Simulation summary

Compound & System & Method & Remark & Maxwell-averaged electron ionisation rate coefficient ⟨σv⟩ at T_e = 2 eV [m³/s] & Maxwell-averaged electron ionisation rate coefficient ⟨σv⟩ at T_e = 3 eV [m³/s] & Maxwell-averaged electron ionisation rate coefficient ⟨σv⟩ at T_e = 5 eV [m³/s] & Maxwell-averaged electron ionisation rate coefficient ⟨σv⟩ at T_e = 10 eV [m³/s] \\
\hline
gaseous SiCl2Br & name: bromodichlorosilyl radical & binary-encounter-Bethe (BEB) theory on G0W0 levels//ωB97X-D3(BJ) & not checked against measurements & 3.4e-16 & 3e-15 & 2e-14 & 1e-13 \\
gaseous ZnFCl & name: chlorofluorozinc & binary-encounter-Bethe (BEB) theory on G0W0 levels//ωB97X-D3(BJ) & not checked against measurements & 7.2e-17 & 8.2e-16 & 6.7e-15 & 4.1e-14 \\